Simulation summary

## an In dangling bond (backed by two P and one O) with added Cl near the interface of HfO2 on In-terminated InP(001), 1.0 Å into the InP from interface 2, the lower cation-terminated (001) face of InP against HfO2
DFT (r2SCAN) results
remark: one site in one model; the carrier is trapped on other atoms nearby; the site was built around H, so may be tight; a lower structure may be missing; the passivant also bonds to other atoms; not checked against measurements
binding energy Eb referenced to an isolated Cl atom, positive for a bound state, with the defect charge unchanged at 0: 3.76 eV

## Ga dangling bond (backed by two As and one O) with an added Cl near the Al2O3/cation-terminated In0.5Ga0.5As(001) interface, bottom cation-terminated (001) In0.5Ga0.5As/Al2O3 interface #2, site 0.3 Å into In0.5Ga0.5As
DFT (r2SCAN) results
remark: one site in one model; the site was built around H, so may be tight; a lower structure may be missing; the passivant also bonds to other atoms; not checked against measurements
binding energy Eb referenced to an isolated Cl atom, positive for a bound state, with the defect charge unchanged at 0: 4.06 eV
Cl binding energy Eb (free-atom reference, EF at the In0.5Ga0.5As VBM, positive = bound): 3.19 eV
Cl binding energy relative to the gas-phase atom (positive when bound, EF midway between the VBM and CBM of In0.5Ga0.5As): 3.28 eV
binding energy relative to an isolated Cl atom with the Fermi level at the conduction band minimum of In0.5Ga0.5As (positive = bound): 3.38 eV